optB86b-vdW on r2SCAN geometries run on tantalum (space group P42/mnm), Be diffusing interstitially (remark: the same calculation in r2SCAN missed its lab check) finished: highest saddle-point energy relative to the substitutional solute = 1.92 eV